{"formula": "AuMg2Pd3Zn10", "sg": "Cm, monoclinic", "xc": "GGA-PBEsol", "ΔEf [eV per atom]": -0.30}
{"formula": "ordered Sn0.5Ge3.5C", "sg": "I-4m2, tetragonal", "xc": "LDA", "remark": "doubtful: it includes the strain energy of another functional's geometry", "ΔEf [eV per atom]": 0.57}
{"formula": "Hf3ZrO8", "sg": "I-42m", "xc": "r²SCAN", "ΔEf [eV per atom]": -3.75}
{"formula": "Cl4HgIn2Pb", "sg": "C2/m, monoclinic", "xc": "LDA", "remark": "doubtful: it includes the strain energy of another functional's geometry", "ΔEf [eV per atom]": -1.06}